Calculated properties

formula & system & method & Bader charge of Hf (one atom 3.1 Å from the defect's centre) [e] & Bader charge of Hf (one atom 3.2 Å from the defect's centre) [e] & Bader charge of Hf (mean over 2 atoms 3.3 Å from the defect's centre) [e] & Bader charge of Hf (one atom 3.8 Å from the defect's centre) [e] & Bader charge of O (one atom 3.9 Å from the defect's centre) [e] & Bader charge of O (one atom 4.0 Å from the defect's centre) [e] \\
\hline
baddeleyite-type HfO₂ & lithium-silicon pair (Liᵢ–Si_Hf), defect charge of -1 & r2SCAN & 2.63 & 2.63 & 2.62 & 2.62 & -1.30 & -1.29 \\